Formula; System; Theory; Remark; Transition level above valence band of Si0.75Ge0.25 (+2/0) [eV]; Transition level below conduction band of Si0.75Ge0.25 (+2/0) [eV]; Transition level above valence band of amorphous SiO2 (+2/0) [eV]; Transition level below conduction band of amorphous SiO2 (+2/0) [eV]
regular silicon-silicon bond near the interface of SiO2 on Si0.75Ge0.25(001) biaxially strained to match silicon; 1.5 Å into the Si0.75Ge0.25 from interface 1, at a site bonded to 1 O + 3 Si; hybrid DFT (HSE06); "one site in one model; one charge is only metastable; this method missed its lab check"; -0.84; 1.75; 2.90; 4.57